DFT results

1. β-trisilicon tetranitride [P6$_{3}$/m, No. 176], iron in an interstitial position ($\mathrm{Fe_{i}}$), net spin 2 μB at charge 0 and 3 μB at charge -1, in a metastable form at charge -1: HSE06 (remark: such energies were too low in their lab check) vertical absorption energy for exciting an electron from the defect at charge -1 to the conduction band 2.48 eV, vertical emission energy for radiative hole capture at charge state -1 3.29 eV
2. clean NiAl(110) slab, I atom (bonded to Ti, and to Ni of the surface; one of 2 alike) of intact adsorbed TiI4, coverage 1.08 per nm²: RPBE ΔSCF on r2SCAN+rVV10 geometries (remark: not checked against measurements; at best metastable, as a reacted form is lower) core-level I 3d5/2 binding-energy shift (relative to I bonded to Ti in gaseous titanium tetraiodide, after adding the adsorbate-free surface's work function) -1.76 eV
3. C-type yttrium(III) oxide, fluorine on the oxygen site ($\mathrm{F_{O}}$), in its lowest form at each charge: HSE06 (remark: not checked against measurements) relaxation volume (charge state +1, electron reservoir at the VBM) 1.1 Å³, V$_{rel}$ (q = +1, E$_{F}$ = CBM) 5.8 Å³, min. slope of formation energy vs. (001) biaxial tensile strain across orientational variants of the defect, q = +1, E$_{F}$ = VBM -15 meV/%, (dE_f/dε_∥)_max over orientations, (001) biaxial strain, tension positive, q = +1, E$_{F}$ = E$_{VBM}$ -2 meV/%, minimum ∂E$_{form}$/∂ε over orientations, uniaxial tension along [110] with lateral relaxation, charge state +1, Fermi level at E$_{v}$ -8 meV/%, maximum strain derivative of the defect formation energy over orientations, uniaxial tension along [110], charge state +1, Fermi level at the VBM 6 meV/%
4. aqueous cleavage of the Si-N bond of SiF3-NHSiH3 (a cluster model of silicon nitride) by NH2OH (by its O), 3 further explicit waters, etchant at 1 mol/L, an alternative to the lowest path found, associative path: PBE0-D3(BJ)/SMD//B3LYP-D4 (remark: this method missed its lab check; rough, as a constrained structure stands in for a saddle; ωB97M-V's Si-N barriers are far below those from measured etch rates) Gibbs energy of activation at 25 °C taken as the largest increase from the reactants or any preceding minimum 39.0 kJ mol⁻¹
5. indium(III) nitride, aluminum on the indium site ($\mathrm{Al_{In}}$), neutral, 1e20 defects/cm³: r2SCAN + T-matrix and Boltzmann transport (remark: this method missed its lab check) average phonon-defect scattering rate at 0.5 THz 0.020 ns⁻¹, average phonon-defect scattering rate at 1 THz 0.31 ns⁻¹, average phonon-defect scattering rate at 1.5 THz 1.5 ns⁻¹, average phonon-defect scattering rate at 2 THz 4.7 ns⁻¹, average phonon-defect scattering rate at 3 THz 34 ns⁻¹, average phonon-defect scattering rate at 4 THz 58 ns⁻¹
6. MoF$_{6}$(ads) on bare β-phase Ga$_{2}$O$_{3}$(010), coverage 0.73 per nm², reacted: split into MoF4 (on Ga and O) and 2 × F (on Ga), 2 Mo-F bonds opened: HSE06-D3//r2SCAN+rVV10 (remark: not checked against measurements; the surface is metastable, as it has a lower form; other products may be lower) E$_{ads}$ for reactive adsorption from the gas phase (negative if exothermic) -5.07 eV
7. clean RuAl(110) slab, C atom (bonded to 3 H and N; one of 6 alike) of intact adsorbed Ta(NMe2)5, coverage 1.00 per nm²: PBEsol ΔSCF on r2SCAN+rVV10 geometries (remark: not checked against measurements; at best metastable, as a reacted form is lower) ΔE$_{B}$(C 1s) relative to C bound to 3 H and N in PDMAT vapor, vacuum-referenced by adding the adsorbate-free surface's work function -0.35 eV
8. Hf(MeCp)2Me(OMe) adsorbed on bare α-MoO3(010), coverage 0.77 per nm², intact: r2SCAN+rVV10 (remark: electrons probably enter the slab's conduction band, so it's sensitive to the cell and method; at best metastable, as a reacted form is lower in r2SCAN+rVV10) shortest C(adsorbate)-O(surface) bond length 1.38 angstrom, largest Hf-C bond length change upon adsorption 0.313 angstrom, largest Hf-O bond length change upon adsorption -0.032 angstrom, largest C-H bond length change upon adsorption 0.029 angstrom
9. regular Zn-O bonding site near the all-amorphous interface of HfO$_{2}$ on InGaZnO$_{4}$, 0.4 Å into the amorphous HfO2 from interface 1, total charge 0, reaction: Zn-O + H2 → Zn-H + H-O: HISS (remark: one path at one site in one model; not checked against measurements) energy of the transition state with respect to the neutral site plus free H$_{2}$ 2.35 eV
10. clean Ru(0001), reaction HfCp(NMe2)3 → C11H22HfN3* + H* (by C-H scission; HfCp(NMe2)3 = (cyclopentadienyl)tris(dimethylamido)hafnium) at a full inhibitor layer of CF3COOH (bound by CF3COOH → C2O2F3* + ½ H2; 6.3 per nm²), 1.57 nm² cell: optB88-vdW//r2SCAN+rVV10 (remark: not checked against measurements; from a constrained structure, not a true saddle; the adsorbed precursor is ionized, so this holds only at about one per cell; the inhibitors move aside, over an unknown barrier) activation energy E$_{a}$ referenced to the adsorbed state 5.53 eV
11. amorphous 2:1:2 indium-gallium-zinc oxide, O atom (bonded to 3 In and 1 Zn; 3.76 Å from the defect) at interstitial H (charge +1; as a hydroxyl; nearest metals In at 2.6 Å, In at 2.7 Å, Zn at 2.7 Å, Zn at 2.8 Å and Zn at 3.0 Å): LAK on r2SCAN geometries (remark: such values missed their lab check; a learned potential made the glass) ¹⁷O quadrupole coupling constant (C_Q) -1.43 MHz
12. Au grown pseudomorphically on Ru(0001): rev-vdW-DF2 (remark: the same calculation in r2SCAN+rVV10 missed its lab check on wetting) energy per atom to add ML 1, referenced to strain-free bulk metal (negative if wetting) -0.42 eV, incremental formation energy per atom of layer 2 vs. unstrained bulk metal 0.04 eV, incremental formation energy per atom of layer 3 vs. unstrained bulk metal 0.14 eV, difference in surface energy between the 1 ML-covered and clean substrate, film atoms referenced to the bulk metal -1.05 J/m², binding energy per atom of the first monolayer relative to free atoms (positive = bound) 3.79 eV, energy change per atom on swapping the first monolayer with the substrate's outermost layer 1.47 eV
13. α-cristobalite SiO$_{2}$(101) at a single-silanol coverage of 4.9 groups/nm², etch step (*NH)(*O)2SiF + HF(g) + NH3(g) → (*NH)(*O)SiF2 + *OH + NH3(g) (HF breaking the Si-O back bond, with NH3 as the proton's relay; NH in place of one of the site's O neighbours), 1.63 nm² cell: rev-vdW-DF2//r2SCAN+rVV10 (remark: not checked against measurements) reaction energy ΔE$_{r}$ (free reactants → free products) 0.27 eV, rxn energy (sep. reactants → sep. products, best site found) -0.33 eV, reaction energy from separated reactants to adsorbed products -0.30 eV
14. H-terminated Si(110) (one H per surface Si atom), etch step (*Si)(*SiH)2SiH + MeOH(g) → (*Si)(*SiH)2Si(OCH3) + H2(g) (MeOH replacing H), 1.25 nm² cell: transition-state theory on RPBE//r2SCAN+rVV10 (remark: r2SCAN+rVV10 missed its lab check on barriers) log₁₀ of the barrier-crossing rate (s⁻¹ per free site) from the gas phase at 25 °C and 1 Torr -28.5, log₁₀ of the barrier-crossing rate (s⁻¹ per free site) from the gas phase at 250 °C and 1 Torr -15.4, log₁₀ of the barrier-crossing rate (s⁻¹ per free site) from the gas phase at 600 °C and 1 Torr -8.3
15. solid Zn2(C6H14NO)2(Et)2 (C6H14NO has SMILES CC([O-])CCN(C)C), molecular crystal, space group P-1, 2 formula units per primitive cell: r2SCAN-D4//rev-vdW-DF2 (remark: the same calculation in rev-vdW-DF2 missed its lab check on differences between like compounds; melting and decomposition are ignored; this method overstates metal-organics' vapor pressures, on average over tenfold; the volume may be wrong, to judge by measurements) log10(p$_{vap}$/Pa) at 25 °C -3.0, log10(p$_{vap}$/Pa) at 125 °C 2.3, log10(p$_{vap}$/Pa) at 175 °C 4.0, log10(p$_{vap}$/Pa) at 225 °C 5.4, solid–vapour equilibrium temperature at 1 Torr 393 K
16. Zn-Ti co-doped wurtzite GaN with 16.7% Zn and 16.7% Ti on the cation sites, stress-free, one quasi-random Ga32Zn8Ti8N48 cell, single domain: HSE06 (remark: not checked against measurements) C11 317 GPa, C12 134 GPa, C13 110 GPa, C33 319 GPa, C44 83 GPa